First-principles data

GGA-PBEsol gives Ru5IrNi3 (#157) an elastic stiffness coefficient c44 of 130.5 GPa, a VRH Poisson's ratio of 0.275, a polycrystalline P-wave velocity of 6.315 km/s, a transverse elastic wave velocity in the polycrystal of 3.519 km/s and a Debye temperature (elastic) of 500.7 K. GGA-PBEsol gives CsIrS2 (#166) a formation energy per atom of -0.74 eV per atom. HISS predicts that Sr2N2Cl (#15) (biaxially strained by -1% in the (001) plane) has a calculated energy gap of 0.00 eV. r²SCAN gives SrMg5P4 (#164) a static relative permittivity of 17.0.